Calculated properties

With r²SCAN, we obtain for NbV6Mo3 (P21/m) a Nb local moment of -0.07 μB.
With r²SCAN, we obtain for τ-Co20Al3B6 a B local moment of -0.10 μB.
With r²SCAN, we obtain for AcNpN2F (P4/nmm) a Np local moment of 2.41 μB.
With r2SCAN+rVV10, we obtain for Rb3Sc2US6 (C2/m) a Sc local moment of 0.07 μB and a U local moment of 2.47 μB.
With r²SCAN, we obtain for LiPd6Pt (Fm-3m) a Pd local moment of 0.18 μB and a Pt local moment of 0.12 μB.
Calculations on TlSrUCl6 (P-31c) with r2SCAN+U yield a U local moment of 2.72 μB.
With r²SCAN, we obtain for Ti4TaMn5 (P4/mmm) a Ta local moment of -0.17 μB.
With r²SCAN, we obtain for Sr2Ni15Zn2 (R-3m) a Sr local moment of -0.05 μB.
Calculations on Ba4TiRe2O12 (R-3m) with r2SCAN+U yield a Ti local moment of 0.22 μB and a Re local moment of 0.35 μB.
Calculations on CsNpSe2 (P63/mmc) with r2SCAN+rVV10 yield a Np local moment of 3.76 μB and a Se local moment of -0.04 μB.
With r2SCAN+U, we obtain for Ba2CuMo2F14 (C2/c) a Cu local moment of -0.73 μB and a Mo local moment of 1.05 μB.
Calculations on KNa2GdBr6 (R3) with r2SCAN+rVV10 yield a Gd local moment of 6.97 μB.